First-principles data

Al₅Mo (space group R3̄c), off-stoichiometric, +0.2 at.% Al by r2SCAN + dilute-defect thermodynamics (remark: this method missed its lab check on diffusion in compounds; a lower path may exist) -> effective activation energy at 300 °C of diffusion by the divacancy, formation plus migration (in the basal plane) 5.14 eV, effective activation energy at 300 °C of diffusion by the Mo interstitial, formation plus migration (in the basal plane) 8.19 eV
O-bound Ru(CO)₃(TMM·H) complex from the reaction of Ru(TMM)(CO)₃ (TMM = trimethylenemethane) with surface O-H on amorphous TiO₂ having 4.1 OH per nm², reaction Ru(CO)3(tmm·H)* + H2 → RuH(CO)3(tmm·H)* + H* (with that H on an atom that held the fragment, and then RuC7H8O3 leaves to the gas), surface cell area 1.46 nm² by r2SCAN+rVV10 (remark: one patch of a glass that a learned potential made) -> Bader charge of the reacting O atom at the transition state -1.02 e, Bader charge of the reacting Ru atom at the transition state 0.99 e
breakdown of CHCHCCCHO already adsorbed on molybdenum (321) into CCCHO* and C₂H₂* by r2SCAN+rVV10//rev-vdW-DF2 (remark: not checked against measurements) -> reaction energy (each species adsorbed separately) -0.86 eV
unimolecular decomposition of the isolated, weakly bound C₂H₅Cl⁻ complex to C₂H₅⁻ and atomic Cl, parent molecule: chloroethane by ωB97M-V//ωB97X-D3(BJ) (remark: not checked against measurements) -> dissociation energy at 0 K 4.02 eV
SiC (carborundum) (space group P6₃mc), Al substituting for C at the (0001) stacking fault, (4,1) in Zhdanov notation,, polytype 4H, Zhdanov numbers along the outward normal of the Si face, net charge -1 by HSE06 on r2SCAN geometries (VASP) (remark: not checked against measurements; uncertain by about 0.005 eV from the potential step across the fault) -> segregation energy (on the site nearest the fault plane, negative if bound, from the bulk's cubic site, from the side of the polar fault on which the guest's energy is lower) -0.057 eV, segregation energy (on the lowest site near the fault, negative if bound, from the bulk's cubic site, from the side of the polar fault on which the guest's energy is lower) -0.142 eV
a-SiO₂ with 4.1 F atoms/nm², etch step (*O)2SiF2 + CF4(g) → (*O)SiF3 + *OCF3 (CF4 breaking the Si-O back bond), reacting Si: initial d(Si-F) = 1.56, 1.58 Å, d(Si-O) = 1.60, 1.61 Å, 1.61 Å bond broken, 1.45 nm² supercell by transition-state theory on RPBE//r2SCAN+rVV10 (remark: r2SCAN+rVV10 missed its lab check on barriers; one patch of a glass that a learned potential made; one site of one small amorphous model; the surface is metastable, as it has a lower form) -> log10 of the rate of crossing the barrier in s⁻¹ (from the gas at 1 Torr, per free site, 25 °C) -58.2, log10 of the rate of crossing the barrier in s⁻¹ (from the gas at 1 Torr, per free site, 250 °C) -32.3, log10 of the rate of crossing the barrier in s⁻¹ (from the gas at 1 Torr, per free site, 600 °C) -18.4
gaseous ZrCl(NMe2)2, name: chlorobis(dimethylamido)zirconium by binary-encounter-Bethe (BEB) theory on Hartree-Fock orbitals with an ωB97M-V threshold (remark: not checked against measurements; Hartree-Fock's electronic state may differ from DFT's) -> peak total electron-impact ionization cross section 23.1 Å², electron energy at the peak of the ionization cross section 74 eV
HfO2/SiO2 on Si(001) (model 2), mean line of the regular Si atoms inside the amorphous SiO2 on the channel's upper face in a stack by HSE06 ΔSCF (remark: one small model of the interface; the frozen core made Si's shifts 12% too large in test molecules; includes this model's interface dipole) -> core-level Si 2p binding-energy shift (relative to the mean line inside the Si) 4.05 eV
CH2C(C)CC adsorbed on Ru(0001) by rev-vdW-DF2 (remark: this method missed its lab check) -> formation energy (against CH4(g) and H2(g)) 5.75 eV
gas-phase dissociative ionization e⁻ + Ni(CO)3(py) → Ni(CO)2(py)⁺ + CO + 2 e⁻, py: pyridine by PBE0-D3(BJ)//ωB97X-D3(BJ) (remark: not checked against measurements; the double hybrid and the other functionals disagree) -> thermochemical threshold energy at 0 K 7.36 eV
gas-phase reaction WOF4(thf) → WOF4 + THF, thf: tetrahydrofuran by ωB97M(2)//PBE0-D3(BJ) (remark: this method missed its lab check) -> bond dissociation enthalpy at 298 K 104.8 kJ/mol
W(110)/a-HfO₂/W(110), W atom (bonded to 1 O at 2.12 Å and 10 W at 2.61 to 3.29 Å; in the electrode's outer plane) in a stack by r2SCAN ΔSCF (remark: atoms' shifts narrowly missed their lab check; one small model of the interface; the stack has a lower, rebuilt form) -> core-level W 4f7/2 binding energy (from the Fermi level, calibrated to one measured line) 31.23 eV, core-level W 4f binding-energy shift (relative to the mean line inside the electrode) 0.14 eV
amorphous InGaZnO4 of low density (4.75 g/cm³), In atom (bonded to 5 O and 1 H; to 5 O without the defect; 2.21 Å from the defect) at interstitial H (charge -1; as H on metal; nearest metals Zn at 1.7 Å, In at 2.2 Å, In at 2.2 Å, Ga at 2.9 Å and In at 3.3 Å) by HSE06 on r2SCAN geometries (remark: such values missed their lab check, which had only other elements; a learned potential made the glass; usually not the lowest form at this charge; includes a lasting rearrangement of the glass) -> quadrupole coupling C_Q of ¹¹⁵In -238 MHz
Ti-doped t-HfO₂ (P42/nmc, 6.25% Ti on cation sites), in-plane lattice fixed to the polar phase's (111) plane at +3% biaxial strain, most stable orientation of this phase, one Hf₃₀Ti₂O₆₄ special quasirandom structure by GGA-PBEsol (remark: not checked against measurements; the tetragonal cell is distorted, and is tetragonal only on average) -> shortest edge of the pseudocubic cell 5.055 Å, middle edge of the pseudocubic cell 5.091 Å, longest edge of the pseudocubic cell 5.225 Å
lanthanum interstitial in amorphous SiO₂, ground-state site in each structural model, averaged over models by PBEsol on r2SCAN geometries (remark: not checked against measurements; a learned potential made the glass) -> transition level above valence band (+3/+1) 2.11 eV, transition level above valence band (+1/0) 4.46 eV
(0001) surface of β-Si₃N₄ with 6.0 OH and 6.0 NH groups per square nanometre, reaction O-H* + Hf(NMe2)4 → O-Hf(NMe2)3* + HNMe2 (Hf(NMe2)4 = tetrakis(dimethylamido)hafnium) at a full inhibitor layer of bis(dimethylamino)dimethylsilane (bound by SiMe2(NMe2)2 + H* → SiC4H12N* + C2H7N; 2.0 per nm²), less one molecule per cell,, surface cell area 1.50 nm² by HSE06-D3(BJ)//r2SCAN+rVV10 (remark: not checked against measurements; the slab has a lower form) -> reaction energy (from the separated reactants to the adsorbed products) -1.75 eV